Within r²SCAN, tetragonal Li$_{2}$TbN$_{2}$ (I4/mmm, No. 139) (remark: 4f moments left out) is found to have a magnetic moment per atom of 0.00 μ_B/atom.
Within r²SCAN, orthorhombic CeNiSi$_{2}$ (Cmcm, No. 63) is found to have a magnetic moment per atom of 0.00 μ_B/atom.
rhombohedral Ba$_{2}$O(CN$_{2}$) (R$\bar{3}$m, No. 166) was studied in HSE06+D3, where its magnetic moment per atom equals 0.00 μ_B/atom.
Within r2SCAN+rVV10, cubic RbTaCl$_{6}$ (F$\bar{4}$3m, No. 216) is found to have a magnetic moment per atom of 0.00 μ_B/atom.
Hf$_{2}$InC MAX phase was studied in r2SCAN+rVV10, where its magnetic moment per atom equals 0.00 μ_B/atom.
orthorhombic MgAg$_{3}$ (Imma, No. 74) was studied in r²SCAN, where its magnetic moment per atom equals 0.00 μ_B/atom.
Within r2SCAN+D4, orthorhombic WO$_{3}$ (Cmcm, No. 63) is found to have a magnetic moment per atom of 0.00 μ_B/atom.
rhombohedral LiMoP$_{2}$ (R$\bar{3}$m, No. 166) was studied in r2SCAN+rVV10, where its magnetic moment per atom equals 0.00 μ_B/atom.